With DFT-r2SCAN, we obtain for the S–H complex (S_Ge–H_i) in Ge (at the measured lattice, charge +1, C3v symmetry, local vibrational mode: the highest of 3, mainly a stretch of Ge-H) (remark: the cell may be too small) an anharmonic fundamental wavenumber (along this mode alone) of 2024 cm-1, an anharmonic first-overtone wavenumber of 3938 cm-1, an anharmonic fundamental wavenumber (with D in place of H) of 1462 cm-1, an anharmonic H/D wavenumber ratio of 1.384 and an anharmonic change of the wavenumber (from the harmonic one) of -4.9 %.